First-principles data

When Fe1 La1 Si3(100) [I4mm, No. 107] (4.1 Å film) is calculated with DFT-r2SCAN, the surface energy is 1.10 J/m².
We ran rev-vdW-DF2 on Cl1 I1 Pd1 Se1 [P-1, No. 2] and found that its volume is 25.9 Å³ per atom.
We ran DFT-HSE06 on a slab model of the (010) surface of Nb1 P1 Ta2 (about 14 Å thick (on the ordered crystal's own axes), with Zr for the outermost Nb) and found that its work function is 3.83 eV.
When the (100) surface of CaCo2BP [I4mm] (7.2 Å film) is calculated with v2-sregTM, the density of states within about 0.2 eV of the Fermi level is 0.523 states/eV per atom.
When a neutral interstitial hydrogen atom in ordered Cd<sub>0.25</sub>Zn<sub>0.75</sub>Te [P-4m2, No. 115] (32-atom cell, from the pure elements) is calculated with r2SCAN+D3(BJ)-ATM+SOC (remark: doubtful: it includes the strain energy of another functional's geometry), the defect formation energy is 1.98 eV.
We ran DFT-HSE06 on Au1 Cu1(110) [Pm-3m, No. 221] (4.3 Å film) (remark: doubtful) and found that its work function is 4.96 eV.
We ran r2SCAN-L on a neutral vacancy on the hafnium sublattice in C2 Hf1 N3 Ti4 [R3m, No. 160] (40-atom cell, from the pure elements) (remark: doubtful: it includes the strain energy of another functional's geometry) and found that its defect formation energy is 4.30 eV.
When In2 Ni3(10-10) [P6<sub>3</sub>/mmc, No. 194] (9.0 Å film) is calculated with MACE-MPA-0 (machine-learned potential), the surface energy is 1.15 J/m².
When La4 Po1 Te3 [Pm-3m, No. 221] is calculated with DFT-PBEsol, the bulk modulus is 60 GPa.
When In2 Sc1 Zr9 [P4/mmm, No. 123] is calculated with AM05, the density of states within about 0.4 eV of the Fermi level is 1.160 states/eV per atom.
We ran RS-DDH on a palladium dopant on a hafnium site in Ge1 Hf1 O4 [I4<sub>1</sub>/a, No. 88] (1 in 8) and found that its calculated gap between filled and empty levels is 3.052 eV.
When Co1 In2(101) [I4/mcm, No. 140] (10.5 Å film) is calculated with DFT-PBEsol (remark: doubtful), the density of states within about 0.2 eV of the Fermi level is 0.693 states/eV per atom.
We ran DFT-HSE06 on a 2D sheet of Sn2 Te3 [R-3m, No. 166] (1 layer) (remark: doubtful) and found that its work function is 4.93 eV.
When As1 C3 Ti4 [P6<sub>3</sub>/mmc, No. 194] is calculated with DFT-HSE06, the density of states within about 0.4 eV of the Fermi level is 0.276 states/eV per atom.
We ran DFT-PBEsol on a scandium dopant on a tantalum site (site 2 of 2) in Ir1 Ta1 [Pmma, No. 51] (1 in 12) and found that its density of states within about 0.4 eV of the Fermi level is 0.770 states/eV per atom.
We ran HISS on Au4 Ga1 Sb2 Sn1(100) [I4/mmm, No. 139] (14.0 Å film) and found that its work function is 4.61 eV.
We ran DFT-PBEsol on a neutral O interstitial in Hf4SeS [P-6m2] (24-atom cell) and found that its density of states within about 0.4 eV of the Fermi level is 0.443 states/eV per atom.
We ran DFT (LDA) on Rb2 S4 Sn2 Sr1 [C2/m, No. 12] and found that its volume is 27.8 Å³ per atom.
We ran MACE-MPA-0+D3(BJ) (machine-learned potential) on Hg2Zn6Se5STe2 [P1] (close pair) and found that its interaction energy of the pair (negative for attraction) is -0.089 eV.
We ran HSE06+D3 on a sheet of In3Ga3S2Te4 [Cm] (2 layers) and found that its calculated smallest direct gap is 1.946 eV.
When Ti substituting for Mo in ZrNbMoN3 [P-3m1] (1 in 8) is calculated with DFT-HSE06, the density of states within about 0.4 eV of the Fermi level is 0.307 states/eV per atom.
When Ga1 Ge2 Mg1 Sr1(100) [I-4m2, No. 119] (6.5 Å film) is calculated with rev-vdW-DF2, the work function is 3.98 eV.
When the (100) surface of LiO3 [Imm2] (6.8 Å film) is calculated with DFT (LDA), the density of states within about 0.2 eV of the Fermi level is 0.402 states/eV per atom.
We ran DFT (LDA) on a slab model of the (0001) surface of Cu1 Pt2 (about 13 Å thick, with Pd for the outermost Pt) and found that its work function is 5.64 eV.
When an aluminum dopant on a magnesium site (site 1 of 3) in As4 Ca1 Mg5 [P-3m1, No. 164] (1 in 35) is calculated with DFT-r2SCAN, the substitution energy is 2.10 eV.
We ran DFT-PBEsol on Ag1 Zn1 Zr4(101) [P4/mmm, No. 123] (9.4 Å film) and found that its calculated band gap is 0.00 eV.
When a phosphorus dopant on an oxygen site (5-fold site) in perovskite YVO<sub>3</sub> [Pnma, No. 62] (1 in 24) is calculated with r2SCAN+rVV10, the net spin moment of the cell is 15 μB and the largest spin moment on one atom is 1.615 μB.
We ran DFT-HSE06 on In2 Pd1 Pt1 [P4/mmm, No. 123] and found that its density of states within about 0.4 eV of the Fermi level is 0.291 states/eV per atom and its energy of mixing from PdIn and PtIn in the Pm-3m structure is -9.528 meV/atom.
When a zinc dopant on a lithium site in As1 K1 Li2 [Pmmn, No. 59] (1 in 32) is calculated with r2SCAN+rVV10, the calculated widest gap near the Fermi level is 0.997 eV and the calculated gap between filled and empty levels is 0.000 eV.
We ran PET-OMat-S (machine-learned potential) on C1 Ge4 [C2/m, No. 12] and found that its energy of formation is 0.37 eV per atom.
When Pb6 S2 Se3 Te1 [Cm, No. 8] is calculated with DFT-PBEsol, the mean distance from Te to its 6 nearest neighbours is 3.165 Å and the mean distance from Se to its 6 nearest neighbours is 3.058 Å.
When a neutral phosphorus self-interstitial in Ba3 Cu4 P4 [P-3m1, No. 164] (33-atom cell, from the pure elements) is calculated with DFT-r2SCAN, the defect formation energy is 0.26 eV.